Task: estimate the r²SCAN+rVV10//rev-vdW-DF2 result for Ru(CH3)Cp(CO)2 adsorbed on Ru(0001) precovered with 7.5 NH per nm² (1.59 nm² cell) (remark: the same calculation in rev-vdW-DF2 missed its lab check on clean surfaces; the layer has a lower arrangement that the search missed).
Answer: surface binding energy of the adsorbate, E$_{b}$ (negative if bound) -2.77 eV

Q: What does rev-vdW-DF2 give for HI adsorbed on the Rh(111) surface precovered with 3.0 × 10^14 PF$_{3}$/cm² (slab area 1.01 × 10⁻¹⁴ cm² per cell) (remark: this method missed its lab check on clean surfaces)?
A: The surface binding energy of the adsorbate, E$_{b}$ (negative if bound) is -0.90 eV.

Task: estimate the HSE06-D3//r²SCAN+rVV10 result for acetic acid adsorbed on α-cristobalite SiO2(101) with 4.9 NH2 per nm² (coverage 0.61 per nm², intact) (remark: not checked against measurements; the surface is metastable, as it has a lower form).
Answer: adsorption energy, negative when adsorption is favourable -0.79 eV

Task: estimate the RPBE//rev-vdW-DF2 result for adsorbed Mo(C$_{6}$H$_{6}$)$_{2}$ on Mo(321) (remark: the same calculation in rev-vdW-DF2 missed its lab check; an adsorbate's ring lies on the surface, and has nearly left its metal).
Answer: surface binding energy of the adsorbate, E$_{b}$ (negative if bound) -2.62 eV